Calculated properties

Compound  Symmetry  Method  Energy at which direct absorption first reaches 1 per micrometre [eV]  Calculated onset energy in excess of the band gap E_g [eV]  Energy at which direct absorption first reaches 10 per micrometre [eV]  α at 589 nm (direct transitions only) [per μm]  Maximum theoretical PV efficiency for a 0.5-micrometer-thick absorber (direct absorption only) [%]
Al1 Am1 O6 Te1  P-31c, #163  r2SCAN shifted to the HSE06 gap  3.36  0.08  3.42  0.00  1.4
Ba1 F6 V1  C2/m, #12  r2SCAN+U shifted to the HSE06 gap  3.39  0.17  6.18  0.00  0.7